DFT results

KAuPSeS2 (C2/m, monoclinic) was studied in r2SCAN+rVV10, where its effective electron mass in the b direction equals 0.21 m_0, its me* (4° from [001]) equals 0.32 m_0 and its electron effective mass at 4° from the normal to the bc plane equals 1.3 m_0. Within DFT-r2SCAN, ScCo2Si4 (Pnma, orthorhombic) is found to have a real part of the dielectric constant at a wavelength of 633 nm of 13 and an ε2 at 633 nm of 20. Within r2SCAN+rVV10, Ba4Pd (I4/mmm, tetragonal) is found to have an average Bader charge of Ba of 0.49 e and an average Bader charge of Pd of -1.82 e. Within DFT-r2SCAN, Y6Zn5Ge (Cmmm) is found to have an imaginary part of the dielectric constant due to interband transitions at 3 eV of 13 and an imaginary part of the dielectric constant due to interband transitions at 5 eV of 5.2.